reduced-density amorphous InGaZnO4 (ρ = 5.53 g cm⁻³), O atom (bonded to 1 Ga and 3 Zn; 2.66 Å from the defect) at an O vacancy (charge +2; the missing O was bonded to 2 Ga and 3 Zn; nearest metals Zn at 2.1 Å, Ga at 2.2 Å, Zn at 2.4 Å, Zn at 2.4 Å and Ga at 2.8 Å)
functional: r2SCAN
remark: not checked against measurements; a learned potential made the glass; includes a lasting rearrangement of the glass; without the cell's charged background, about 0.2 eV higher per unit of positive charge; with the core hole its sign may differ
ΔEB(O 1s, initial state) with respect to the pristine-film O average: 0.67 eV
initial-state O 1s core-level binding energy shift relative to the same atom in the defect-free structure: -0.13 eV

amorphous In-Ga-O with In:Ga = 1:5, O atom (bonded to 2 In and 2 Ga; 2.69 Å from the defect) at an O vacancy (charge 0; the missing O was bonded to 1 In and 3 Ga; nearest metals Ga at 1.3 Å, In at 2.2 Å, Ga at 2.4 Å, Ga at 3.0 Å and In at 3.5 Å)
functional: r2SCAN
remark: not checked against measurements; a learned potential made the glass; with the core hole its sign may differ
ΔEB(O 1s, initial state) with respect to the pristine-film O average: 0.20 eV
initial-state O 1s core-level binding energy shift relative to the same atom in the defect-free structure: -0.11 eV